{"compound": "α-cristobalite SiO2(101) surface with 4.9 NH2/nm²", "system": "reaction N-H* + AlMe3 → N-AlMe2* + CH4 (first ligand exchange), 1.63 nm² cell", "method": "transition-state theory on rev-vdW-DF2//r2SCAN+rVV10", "remark": "r2SCAN+rVV10 missed its lab check on barriers; the surface is metastable, as it has a lower form", "log10 of the rate constant of crossing the barrier in s⁻¹ (from the adsorbed state, 100 °C)": -2.8, "log10 of the rate constant of crossing the barrier in s⁻¹ (from the adsorbed state, 200 °C)": 0.3, "log10 of the rate constant of crossing the barrier in s⁻¹ (from the adsorbed state, 300 °C)": 2.3, "log10 of the rate constant of crossing the barrier in s⁻¹ (from the adsorbed state, 400 °C)": 3.7}
{"compound": "silicon (100)-(2×1) with a single chlorine on each dimer atom", "system": "etch step (*Si)SiCl3 → *SiCl + SiCl2(g) (SiCl2 leaving; once the site has reacted with 2 Cl2), 1.18 nm² cell", "method": "transition-state theory on ωB97M-V//r2SCAN+rVV10 with a CCSD(T) cluster correction", "remark": "r2SCAN+rVV10 missed its lab check on barriers; includes the strain of a crowded layer", "log10 of the rate constant of crossing the barrier in s⁻¹ (25 °C)": -5.4, "log10 of the rate constant of crossing the barrier in s⁻¹ (250 °C)": 2.5, "log10 of the rate constant of crossing the barrier in s⁻¹ (600 °C)": 6.7}
{"compound": "clean Si(001)-(2×1) surface with Ge as the topmost atomic layer", "system": "reaction SiH2Cl2(g) → SiHCl2* + H* (dissociative adsorption) at the two atoms of one dimer (bare Ge and bare Ge), 2.36 nm² cell", "method": "transition-state theory on r2SCAN+rVV10", "remark": "this method missed its lab check on barriers", "log10 of the rate constant of crossing the barrier in s⁻¹ (from the adsorbed state, 800 °C)": 9.5, "log10 of the rate constant of crossing the barrier in s⁻¹ (from the adsorbed state, 1000 °C)": 9.9}